DFT results

compound & case & method & remark & result \\
\hline
gaseous SF4Cl⁺ & singlet, cation of: chlorotetrafluorosulfur & ωB97X-D3(BJ) & - & length of the shortest bond between central S and ligand F 1.510 angstrom; longest center-to-ligand S–F distance 1.554 angstrom; interatomic distance d(S-Cl) 1.928 angstrom; smallest chlorine–sulfur–fluorine angle 91 °; largest ∠Cl–S–F 122 °; smallest angle between two S–F bonds at the same S atom 89 ° \\
gas-phase reaction Mo(nPr)Cl5 → MoCl5 + nPr & - & r²SCAN-D4//PBE0-D3(BJ) & - & bond dissociation enthalpy (BDE) at 298 K 60.0 kJ mol⁻¹ \\
amorphous InGaZnO4 & In atom (neighbours O at 2.08, 2.12, 2.21 and 2.23 Å; nearest metal Zn at 2.84 Å; 1.8 Å from the defect) with the most spin in its sphere at an O vacancy (charge +1; the missing O was bonded to 3 In and 1 Zn; nearest metals In at 1.8 Å, Zn at 1.9 Å, In at 2.5 Å, In at 2.6 Å and Ga at 3.5 Å) & HSE06 on r²SCAN geometries & not checked against measurements; a learned potential made the glass; this method's Ga and In couplings were 30 to 70% too small in two measured radicals; the isotropic part lacks core polarization; this form is never the stable one in HSE06 & isotropic part of the ¹¹⁵In hyperfine tensor 3223 MHz; ¹¹⁵In HFCC (smallest-magnitude principal component) 3117 MHz; ¹¹⁵In hyperfine interaction along the principal axis of second-strongest coupling 3119 MHz; principal ¹¹⁵In hyperfine coupling constant of greatest magnitude 3433 MHz \\
a-Si:H with 10 at.% H (H$_{12}$Si$_{108}$ model) & reaction Si-H + H2O → Si-OH + H2 of one molecule with one Si-H bond, at one 1.5 Å bond picked as typical, with the attacked Si bonded to 2 H and 2 Si, and the leaving H to 1 Si & r²SCAN+rVV10 & this method missed its lab check on reaction energies; a learned potential made the glass; some cells of the glass have a lower form & reaction energy (relative to the gas-phase molecule and pristine glass, by-product in the gas phase, negative if exothermic) -0.66 eV \\